First-principles data

Compound & Symmetry & Case & Functional & Result \\
\hline
tetragonal AgPdZr & I4mm, no. 107 & - & rMS-RPBEl & volume 18.0 Å³/atom \\
stibnite (antimony(III) sulfide) & - & - & rev-vdW-DF2 & hole mass (harmonic mean over directions) 0.905 m_e \\
orthorhombic Ag$_2$Au$_6$CaSr$_3$ & F222, no. 22 & - & BLYP & density of states within about 0.4 eV of the Fermi level 0.354 states/eV per atom \\
orthorhombic In$_2$BiLaO$_6$ & Pmn2$_1$, no. 31 & - & r2SCAN & volume 13.9 Å³/atom \\
tetragonal Mg$_2$Zn$_3$S$_4$Se & I$\bar{4}$m2, no. 119 & - & SevenNet-l3i5+D3(BJ) (machine-learned potential) & shear modulus (Hill average) 21.72 GPa; Young's modulus (Hill average) 58.86 GPa; elastic constant C11 107.0 GPa; elastic constant C12 37.11 GPa; elastic constant C13 58.30 GPa; elastic constant C33 86.43 GPa \\
AlAu3O6 & C2/m & +1% uniaxial strain along [010] & HSE06 & lattice constant b 6.161 Å; lattice constant c 4.402 Å; density 9.662 g/cm³; mean distance to the nearest neighbour 1.932 Å; shortest distance from Al to its first shell of neighbours 1.899 Å; longest distance from Al to its first shell of neighbours 1.949 Å \\
Fe3SnS2 & P63/mmc & - & rVV10 & lowest optical phonon at the zone centre (negative if imaginary) -44.50 cm⁻¹ \\
R-Nb2O5 & C2/m & - & vdW-DF3-opt1 & hole mass (harmonic mean over directions) 1.915 m_e \\